Computed values

Fe2InPd8 in C2/m; r²SCAN; average net Bader charge per Fe atom 0.81 e; average net Bader charge per Pd atom -0.30 e; average net Bader charge per In atom 0.81 e
BiCu2O2(AsO4) in Pnma; r2SCAN shifted to the HSE06 gap; direct absorption onset at α = 1 μm⁻¹ 3.60 eV; calculated absorption edge offset above E_g 0.01 eV; direct absorption onset at α = 10 μm⁻¹ 4.07 eV; direct optical absorption coefficient α at λ = 589 nm 0.00 per μm; limiting efficiency of a 0.5-micrometre-thick solar cell based on the direct absorption spectrum 0.9 %
HfNbTi2 in P4/mmm; r²SCAN; ρλ figure of merit along the worst transport axis 17.0 ×10⁻¹⁶ Ω m²
Bi12Ir4Sn in Im-3; r2SCAN+rVV10; electronic DOS at the Fermi energy 0.31 per eV per atom